Computed values

formula	space group	case	functional	remark	result	measured
A15 RhCr3	-	(001) plane strained biaxially by -0.5%	r2SCAN	-	ρ_calc 8.930 g cm⁻³; nearest-neighbor distance averaged over all atoms 2.352 Å; shortest Rh nearest-neighbour distance 2.558 Å; maximum distance from Rh to its first-shell neighbors 2.570 Å; εzz (z normal to the (001) plane) 0.364 %	-
RbHg2GaTe4	I222	-	rSCAN	-	hole effective mass (harmonic mean over directions) 1.029 m_0	-
hexagonal CuNiSrSi	P6_3mc	-0.8% [11-20] uniaxial strain	PBEsol	-	calculated electronic band gap 0.00 eV	-
monoclinic Hg4CdMgS6	Cm	-1.6% [100] uniaxial strain	HSE06	-	calculated electronic band gap 1.34 eV	-
monoclinic TlAuCl4	C2/m	-	r2SCAN+rVV10	-	ΔEf -0.75 eV atom⁻¹	-
orthorhombic AlPt2	Pnma	biaxially strained by +2.4% in the (010) plane, cell otherwise fixed	r2SCAN	-	nearest-neighbor distance averaged over all atoms 2.579 Å; shortest Al nearest-neighbour distance 2.574 Å; maximum distance from Al to its first-shell neighbors 2.979 Å	-
1T-VS2	-	P = 6 GPa	r2SCAN+D3(BJ)	-	a-axis lattice constant 3.122 Å; c 5.431 Å; ρ_calc 4.168 g cm⁻³; nearest-neighbor distance averaged over all atoms 2.311 Å; shortest S nearest-neighbour distance 2.311 Å; maximum distance from S to its first-shell neighbors 2.311 Å	VS2 (octahedral coordination, P-3m1) at ambient pressure: a = 3.221, c = 5.755 Å
rhombohedral GaSiP	R3m	-	PBEsol	-	mean atomic volume 20.1 Å³ per atom	-
trigonal Sn3ZrS7Te	P3m1	-1.6% [1-100] uniaxial strain	rev-vdW-DF2	-	mean atomic volume 23.8 Å³ per atom	-
K8NaLi3As4	Imm2	-	evGW0@PBEsol	-	calculated electronic band gap 0.95 eV	-
tetragonal ZrO2	-	-	HSE06	-	calculated electronic band gap 5.74 eV	band gap = 5.78 eV (tetragonal, direct)
rhombohedral CuLuO3	R-3c	-	HSE06	-	N(E) within ~0.2 eV of EF 0.158 states/eV per atom	-
tetragonal HgMg2BN3	I4/mmm	-	PET-OMAD-S (machine-learned potential)	-	ΔEf -0.32 eV atom⁻¹	-
trigonal Hg3Cd3S2Te4	P3m1	-	PET-MAD-S 1.6 (machine-learned potential)	-	mean atomic volume 32.0 Å³ per atom	-
monoclinic Al4Ni6Rh3Ag3	Cm	-	PBEsol	without LO-TO splitting	maximum zone-center phonon frequency (no LO-TO splitting) 351 1/cm	-
trigonal CuSbF6	P-3m1	-	r2SCAN	doubtful: it includes the strain energy of another functional's geometry	energy difference ΔE with respect to the R-3 ordered configuration 124.5 meV/atom	-
BaYMn2O6	P4/mmm	-	LDA+U+SOC	-	N(E) within ~0.2 eV of EF 0.235 states/eV per atom; maximum local spin moment 2.900 μB; maximum magnitude of the site-projected orbital moment 0.012 μB	-
orthorhombic TaLa3S7	Cmcm	-	LDA	-	calculated Eg (direct) 1.172 eV	-
triclinic ZnCd2PbSe4	P1	P1 configuration, 58% heteroatomic pairs	PET-OMat-S+D3(BJ) (machine-learned potential)	-	VRH shear modulus G 11.62 GPa; aggregate Young's modulus Y (VRH) 31.29 GPa; largest normal-mode wavenumber at the simulation cell's Brillouin-zone center 224.9 1/cm; isotropic Poisson ratio (VRH) 0.347; longitudinal wave velocity of the polycrystalline aggregate 2.820 km/s; polycrystalline shear wave velocity 1.366 km/s	-
tetragonal Ga3Fe	P4_2/mnm	shear strain of +4.5% between the [100] and [001] directions	r2SCAN	-	elastic strain energy 8.793 meV/atom; τ 4.023 GPa	-
tetragonal Ga2Cd	I4/mmm	fixed InGa2 cell	WC	-	N(E) within ~0.2 eV of EF 0.400 states/eV per atom; average Fermi velocity 11.66 10⁵ m/s	-
tetragonal Al5Mn2Cr	I4/mmm	-	HSE06	-	calculated electronic band gap 0.00 eV	-
tetragonal Pd3RuGe2Si2	P4mm	biaxially strained by +1.5% in the (001) plane, cell otherwise fixed	MS0	-	N(E) within ~0.2 eV of EF 0.195 states/eV per atom; spin polarization P close to the Fermi level 13.36 %; maximum local spin moment 0.580 μB	-
orthorhombic YF3	Pmmn	-	HLE17	doubtful	hole effective mass (harmonic mean over directions) 2.160 m_0	-